Calculated properties

the aqueous conversion of [MoOF(OH)3(H2O)]⁻ (distorted octahedral, doublet) to [MoOF(OH)3]⁻ (square pyramidal, doublet), balanced by liquid water; r²SCAN-D4/SMD//B3LYP-D4 with no outer waters (remark: not checked against measurements); standard Gibbs energy difference (products − reactants) at 25 °C -15.8 kJ/mol
the aqueous conversion of [Pt(C2H7NO)2]²⁺ (square planar, singlet, ligand bound by 2 alcohol OH and 2 amine N, protonated at coordinated alcohol O ×2) to [Pt(C2H7NO)2(H2O)2]²⁺ (square planar, singlet, ligand bound by 2 amine N, protonated at alcohol O ×2), balanced by liquid water; ligand, in any protonation state: ethanolamine; ωB97M-V/SMD//B3LYP-D4 with no outer waters (remark: not checked against measurements); standard Gibbs energy difference (products − reactants) at 25 °C 23.2 kJ/mol
aqueous conversion of [Ti(NO3)(H2O)5]²⁺ (pentagonal bipyramidal, doublet, ligand bound by 2 O) to [Ti(NO3)(H2O)7]²⁺ (square antiprismatic, doublet, ligand bound by 1 O), balanced by liquid water; ligand, in any protonation state: nitrate; ωB97M-V/SMD//B3LYP-D4 with 12 explicit outer waters and a learned potential's vibrations (remark: not checked against measurements; unsure by about 10 kJ/mol); standard Gibbs energy difference (products − reactants) at 25 °C 33.0 kJ/mol
the aqueous conversion of [TeF3(OH)2]⁻ (distorted square pyramidal, singlet) to [TeOF3]⁻ (seesaw, singlet), balanced by liquid water; ωB97M-V/SMD//B3LYP-D4 with no outer waters (remark: not checked against measurements); standard Gibbs energy difference (products − reactants) at 25 °C 2.2 kJ/mol
aqueous conversion of [TiO(C2H4NO2)2(OH)2]²⁻ (distorted octahedral, singlet, ligand bound by 2 amine N and 1 carboxyl O) to [TiO(C2H4NO2)2(OH)2]²⁻ (octahedral, singlet, ligand bound by 1 amine N and 2 carboxyl O), ligand, in any protonation state: glycinate; LC-ωPBE-D3(BJ)/SMD//B3LYP-D4 with no outer waters (remark: not checked against measurements); standard Gibbs energy difference (products − reactants) at 25 °C -1.5 kJ/mol
aqueous conversion of [Y(C2H3O2)2(H2O)5]⁺ (tricapped trigonal prismatic, singlet, ligand bound by 4 carboxyl O) to [Y(C2H3O2)2(H2O)7]⁺ (tricapped trigonal prismatic, singlet, ligand bound by 2 carboxyl O), balanced by liquid water; ligand, in any protonation state: acetate; LC-ωPBE-D3(BJ)/SMD//B3LYP-D4 with no outer waters (remark: not checked against measurements); standard Gibbs energy difference (products − reactants) at 25 °C 35.8 kJ/mol
aqueous conversion of [Ta(C6H12NO3)(OH)2] (distorted octahedral, singlet, ligand bound by 3 alcohol O and 1 amine N) to [Ta(C6H12NO3)(OH)2(H2O)] (pentagonal bipyramidal, singlet, ligand bound by 3 alcohol O and 1 amine N), balanced by liquid water; ligand, in any protonation state: triethanolamine; r²SCAN-D4/SMD//B3LYP-D4 with no outer waters (remark: not checked against measurements); standard Gibbs energy difference (products − reactants) at 25 °C 23.8 kJ/mol
the aqueous conversion of [SnI(H2O)5]⁺ (pentagonal pyramidal, singlet) to [SnI(H2O)3]⁺ (seesaw, singlet), balanced by liquid water; ωB97M-V/SMD//B3LYP-D4 with 12 explicit outer waters and a learned potential's vibrations (remark: not checked against measurements; unsure by about 10 kJ/mol); standard Gibbs energy difference (products − reactants) at 25 °C 1.0 kJ/mol